Computed values

Formula & Space group & System & Functional & Remark & Surface energy [J/m²] \\
\hline
(331)-oriented Mg₂Ir₆B surface & Fm3̄m & - & r2SCAN & - & 2.34 \\
(113)-oriented PrNi₂Bi₂ surface & P4/nmm & NSP calculation & r²SCAN+rVV10 & - & 0.97 \\
(010)-oriented Mn₆Fe₂Co surface & Amm2 & - & r2SCAN & - & 1.84 \\
(110)-oriented CdSnSbP surface & Cc & - & r2SCAN & may be polar & 0.53 \\
(111̄)-oriented Ca₂LaRuO₆ surface & Pc & - & r2SCAN & may be polar & 1.30 \\
Ca2MgIrO6 & P21/c & (010) surface & r2SCAN & - & 1.32 \\
Ba4UN4 & C2 & (100) surface & r2SCAN & - & 0.30 \\
(112)-oriented HfIrGe surface & Pnma & - & r2SCAN & - & 1.72 \\
(001)-oriented KDySe₄ surface & P4/nbm & - & r²SCAN+rVV10 & may be polar & 0.86 \\
(102)-oriented CuHg₂GaS₄ surface & I4̄2m & - & r2SCAN & - & 0.37 \\
(211)-oriented Cu₃SbTe₄ surface & I4̄2m & - & r²SCAN+rVV10 & - & 0.47 \\
(121)-oriented LiScGeO₄ surface & Pnma & - & r2SCAN & - & 1.17 \\